crystal  space group  method  result
La6In2O  Fm-3m  r2SCAN  average volume per atom 30 Å³ per atom
DyPSe4  P-1  r²SCAN+rVV10  effective electron mass at 8° to the [110] direction 0.52 mₑ; effective electron mass at 17° to the [1−10] direction 0.63 mₑ; electron effective mass at 18° from the normal to the ab plane 2.3 mₑ
IrZnSn4  C2/m  r2SCAN  lightness (L*) 83; colour parameter a* 1; b* -1; chroma (C*_ab) 1
Ca3Sn2S7  Pbam  r2SCAN  nearest-neighbour Sn–S distance 2.39 Å; nearest-neighbour Ca–S distance 2.89 Å
sodium hexafluorophosphate  Fm-3m  r²SCAN shifted to the HSE06 gap  optical absorption edge at 10 μm⁻¹ (direct transitions only) 11.17 eV; optical absorption coefficient for vertical transitions at a wavelength of 589 nm 0.00 per μm; ideal PCE at 0.5 μm absorber thickness (direct transitions only) 0.0 %
Li2EuGeSeS3  Cm  r2SCAN  largest spin magnetic moment in an atom-centered sphere 6.88 μ_B
SrUS3  Pnma  r2SCAN  magnitude of the U spin magnetic moment with spin-orbit coupling 1.80 μ_B; total spin mag. moment incl. SO coupling 1.89 μB per formula unit
Li2CoSn3O8  R-3m  r²SCAN+U shifted to the HSE06 gap  optical absorption edge at 1 μm⁻¹ (direct transitions only) 4.26 eV; calculated onset energy in excess of the band gap E_g 1.23 eV; optical absorption edge at 10 μm⁻¹ (direct transitions only) 5.03 eV; optical absorption coefficient for vertical transitions at a wavelength of 589 nm 0.00 per μm; ideal PCE at 0.5 μm absorber thickness (direct transitions only) 0.5 %